First-principles data

HSE06 on r²SCAN geometries run on amorphous InGaZnO_x (In/Ga/Zn molar ratio 1/1/2), Zn atom (bonded to 4 O at 1.95 to 1.99 Å), defect-free, quenched sample 2 (remark: such values missed their lab check; a learned potential made the glass) finished: quadrupole coupling C_Q of ⁶⁷Zn = -14.0 MHz
HSE06 on r²SCAN geometries run on amorphous InGaZnO4 (a-InGaZnO4), Zn atom (bonded to 4 O; 2.10 Å from the defect) at interstitial H (charge -1; as a hydroxyl; nearest metals Zn at 2.1 Å, Ga at 2.4 Å, In at 2.5 Å, Zn at 2.6 Å and Zn at 2.7 Å) (remark: such values missed their lab check; a learned potential made the glass; metals trap two of the electrons, and in HSE06 such forms are almost never as stable as charge +1; includes a lasting rearrangement of the glass) finished: quadrupole coupling C_Q of ⁶⁷Zn = 21.1 MHz
LAK on r²SCAN geometries run on amorphous InGaZnO_x (In/Ga/Zn molar ratio 3/1/2), Zn atom (bonded to 5 O; 3.02 Å from the defect) at interstitial H (charge -1; as H on metal; nearest metals In at 1.8 Å, Zn at 1.8 Å, In at 2.8 Å, Zn at 2.8 Å and Zn at 3.0 Å) (remark: such values missed their lab check; a learned potential made the glass; usually not the lowest form at this charge; includes a lasting rearrangement of the glass) finished: quadrupole coupling C_Q of ⁶⁷Zn = 28.8 MHz
r2SCAN run on amorphous InGaZnO_x (In/Ga/Zn molar ratio 1/4/1), Zn atom (bonded to 5 O; 3.83 Å from the defect) at an O vacancy holding two H (charge 0; as two H on metals; the missing O was bonded to 3 Ga; nearest metals Ga at 1.8 Å, Ga at 2.0 Å, Ga at 2.4 Å, Ga at 2.8 Å and Zn at 3.2 Å) (remark: such values missed their lab check; a learned potential made the glass) finished: quadrupole coupling C_Q of ⁶⁷Zn = -8.3 MHz, field-gradient asymmetry η = 0.22
LAK on r²SCAN geometries run on amorphous In-Ga-Zn oxide (In:Ga:Zn = 2:1:2), Zn atom (bonded to 4 O; 2.88 Å from the defect) at an O vacancy (charge +2; the missing O was bonded to 2 In and 2 Zn; nearest metals Zn at 1.8 Å, In at 2.3 Å, Zn at 2.9 Å, In at 2.9 Å and Zn at 3.2 Å) (remark: such values missed their lab check; a learned potential made the glass) finished: quadrupole coupling C_Q of ⁶⁷Zn = -14.5 MHz
LAK on r²SCAN geometries run on a-In-Zn-O (cation ratio In:Zn = 1:3), Zn atom (bonded to 4 O; 2.95 Å from the defect) at interstitial H (charge -1; as a hydroxyl; nearest metals Zn at 2.6 Å, In at 2.7 Å, In at 2.8 Å, Zn at 2.9 Å and Zn at 2.9 Å) (remark: such values missed their lab check; a learned potential made the glass; it may ionize in a larger cell; metals trap two of the electrons, and in HSE06 such forms are almost never as stable as charge +1) finished: quadrupole coupling C_Q of ⁶⁷Zn = -28.3 MHz
LAK on r²SCAN geometries run on amorphous InGaZnO_x (In/Ga/Zn molar ratio 2/1/3), Zn atom (bonded to 4 O at 1.89 to 2.16 Å), defect-free, quenched sample 1 (remark: such values missed their lab check; a learned potential made the glass) finished: quadrupole coupling C_Q of ⁶⁷Zn = 34.3 MHz
LAK on r²SCAN geometries run on a-Ga-Zn-O (cation ratio Ga:Zn = 1:5), Zn atom (bonded to 4 O; 3.75 Å from the defect) at an O vacancy (charge 0; the missing O was bonded to 4 Zn; nearest metals Zn at 1.6 Å, Zn at 1.7 Å, Zn at 1.7 Å, Zn at 1.9 Å and Zn at 3.7 Å) (remark: such values missed their lab check; a learned potential made the glass) finished: quadrupole coupling C_Q of ⁶⁷Zn = -15.5 MHz
LAK on r²SCAN geometries run on a-In-Zn-O (cation ratio In:Zn = 1:5), Zn atom (bonded to 4 O; 3.62 Å from the defect) at an O vacancy (charge 0; the missing O was bonded to 4 Zn; nearest metals Zn at 1.4 Å, Zn at 1.7 Å, Zn at 2.1 Å, Zn at 2.5 Å and Zn at 3.6 Å) (remark: such values missed their lab check; a learned potential made the glass) finished: quadrupole coupling C_Q of ⁶⁷Zn = 19.0 MHz
HSE06 on r²SCAN geometries run on amorphous In-Ga-Zn oxide (In:Ga:Zn = 5:1:6), Zn atom (bonded to 4 O and 1 H; to 4 O without the defect; 1.77 Å from the defect) at interstitial H (charge -1; as H on metal; nearest metals Zn at 1.7 Å, Zn at 1.7 Å, Zn at 1.8 Å, In at 2.9 Å and Zn at 3.3 Å) (remark: such values missed their lab check; a learned potential made the glass; usually not the lowest form at this charge; includes a lasting rearrangement of the glass) finished: quadrupole coupling C_Q of ⁶⁷Zn = 29.5 MHz
LAK on r²SCAN geometries run on amorphous InGaZnO_x (In/Ga/Zn molar ratio 2/2/1), Zn atom (bonded to 4 O; 3.87 Å from the defect) at interstitial H (charge +1; as a hydroxyl; nearest metals Ga at 2.3 Å, Ga at 2.5 Å, Ga at 2.6 Å, In at 2.7 Å and In at 3.5 Å) (remark: such values missed their lab check; a learned potential made the glass; includes a lasting rearrangement of the glass) finished: quadrupole coupling C_Q of ⁶⁷Zn = 27.3 MHz
LAK on r²SCAN geometries run on amorphous InGaZnO_x (In/Ga/Zn molar ratio 1/1/4), Zn atom (bonded to 4 O; 3.38 Å from the defect) at an O vacancy (charge +2; the missing O was bonded to 1 In, 1 Ga and 1 Zn; nearest metals In at 2.2 Å, Zn at 2.3 Å, Ga at 2.8 Å, Zn at 3.1 Å and Zn at 3.4 Å) (remark: such values missed their lab check; a learned potential made the glass) finished: quadrupole coupling C_Q of ⁶⁷Zn = -11.9 MHz